r2SCAN+rVV10 predicts that Cs2NaBiCl6 (caesium sodium bismuth chloride) in No. 225 has a ρ of 3.78 g/cm3, an E_hull (compound itself excluded from the hull) of -10 meV/atom and a cohesion energy of 3.25 eV/atom.
hybrid DFT (HSE06) predicts that LiTa3O8 in P21/c (remark: without LO-TO splitting) has a top zone-centre optical mode of 941 cm^-1.
DFT (r2SCAN) gives ScIrGe in Pnma an average interband ε_2 from 800 to 2500 nm of 20.0, a mean absorption cross section per unit volume of a small sphere in water at wavelengths from 700 to 1350 nm of 3.9 μm² per μm³ and a mean absorption cross section per unit volume of a small sphere in water at wavelengths from 400 to 700 nm of 10.6 μm² per μm³.
DFT (r2SCAN) gives V4SrBaN8 (0001) in No. 162 (remark: may be polar) a γ_surf of 1.4 J/m².
hybrid DFT (HSE06) predicts that RuYCaSrO6 in No. 4 has a computed min. direct gap of 2.65 eV.
r2SCAN with the coupling to phonons predicts that Cu5S4 in No. 121 has a r2SCAN Sommerfeld coefficient of 17.35 mJ/(mol K²).
r2SCAN's bands fitted to HSE06's (with spin-orbit coupling) predicts that Bi2OS2 in No. 129 (temperature: 900, bands: hse06, carriers: holes, doping: 19) has a SOC-included HSE06 gap of the input bands of 0.58 eV.
r2SCAN with spin-orbit coupling predicts that GeAs2Te4 in No. 166 has an E_inv (r2SCAN, negative for inverted bands) of 0.30 eV.
DFT (r2SCAN) gives Al2Ga2SmCa in No. 44 a volume per atom of 20 A^3/atom.
DFT (r2SCAN) predicts that ScMn2O6 (10-11) in No. 162 has a γ_surf of 0.9 J/m².
r2SCANh predicts that La2Ca3SrSb2O12 in No. 1 has a high-frequency dielectric constant ε_∞ of 3.65, a lowest Γ-point optical vibrational wavenumber of 90 cm^-1 and a max. Gamma-point phonon frequency (incl. LO/TO splitting) of 709 cm^-1.
r2SCANh gives ZnAg2SiTe3S in No. 8 an E_form of -0.3 eV/atom.